Q: What does r²SCAN give for RuAl (CsCl-type) Σ7(321)[-111] STGB with Ti substituted for Al (solute coverage 1.0 atoms/nm²) (remark: not checked against measurements; the solute's site lies off the boundary plane)?
A: The segregation energy from the same sort of site in bulk RuAl (negative if bound) (most stable site) is 0.03 eV.